Simulation summary

LAK on r2SCAN geometries gives an In atom (bonded to 6 O; 3.64 Å from the defect) at interstitial H (charge -1; as H on metal; nearest metals Zn at 1.7 Å, In at 1.9 Å, Zn at 3.0 Å, Ga at 3.3 Å and Ga at 3.5 Å) in amorphous InGaZnO₄ with a low mass density of 5.53 g cm⁻³ (remark: such values missed their lab check, which had only other elements; a learned potential made the glass; usually not the lowest form at this charge) a quadrupole coupling constant C_Q of ¹¹⁵In of 240 MHz.